First-principles data

| formula | symmetry | system | functional | volume [Å³/atom] |
|---|---|---|---|---|
| CuPt-ordered InP$_{0.5}$As$_{0.5}$ | R3m | - | DFT-PBEsol | 27 |
| ordered Ba$_{1.5}$Sr$_{0.5}$AuO$_{2}$Br | Cm | - | DFT-PBEsol | 25 |
| Zn3Al2O6 | R3m | - | r2SCAN+rVV10 | 10 |
| BrCaNSr | P6$_{3}$mc | - | DFT-PBEsol | 22 |
| AlCuLaSi$_{2}$ | I$\bar{4}$m2 | - | r2SCAN+SOC | 18 |
| Sr$_{2}$GeO$_{4}$ (strontium orthogermanate) | P2$_{1}$/m | - | DFT-r2SCAN | 16 |
| CuMoZn | P4mm | - | MS1 | 13 |
| CaF$_{6}$LaNa | P3 | biaxial ε$_{∥}$ = -2%, (0001) plane | DFT (LDA) | 12 |